Calculated properties

gaseous MoF5(hmds), name: (bis(trimethylsilyl)amido)pentafluoromolybdenum / binary-encounter-Bethe (BEB) theory on Hartree-Fock orbitals with an ωB97M-V threshold (remark: not checked against measurements) / total cross section for ionization by electron impact at 100 eV 30.0 Å² / total cross section for ionization by electron impact at 200 eV 25.3 Å² / total cross section for ionization by electron impact at 500 eV 15.5 Å² / total cross section for ionization by electron impact at 1000 eV 9.61 Å²